{"formula": "K2Cd2F2Br3Cl", "sg": "Pm", "xc": "r2SCAN meta-GGA", "mixing energy relative to KCdFCl2 and KCdFBr2 in the P21/m structure [meV atom⁻¹]": 2.005}